Computed values

compound, space group, system, method, result
tetragonal Ta2Co2GaSb, #122, Mössbauer hyperfine parameters of 121Sb, r²SCAN, Sb IS vs. InSb 3.41 mm/s; Mössbauer quadrupole coupling of antimony -1.24 mm/s; antimony electric field gradient (Vzz) 2.82 ×10²¹ V/m²; ηQ(Sb) 0.00
triclinic PuBr3F, #1, -, r²SCAN+rVV10, total spin magnetic moment with spin-orbit coupling 3.87 μB per formula unit
rhombohedral Na2AgCrBr6, #146, -, r²SCAN+U+rVV10, 300 K effective density of valence-band states NV 1.5e+20 cm⁻³; VB1–VB2 splitting in the spin channel of the VBM 0.11 eV; magnitude of the VBM offset between spin channels 0.06 eV
triclinic C13H11Br2NO3S2, #2, -, r²SCAN+rVV10 shifted to the HSE06 gap, long-wavelength limit of the optical refractive index n∞ 1.99; high-frequency dielectric constant 3.94; RI at 589 nm 2.28; long-wavelength refractive-index anisotropy 0.732; optical birefringence at 589 nm 1.303; threshold energy for direct absorption of 1 per micrometer 2.52 eV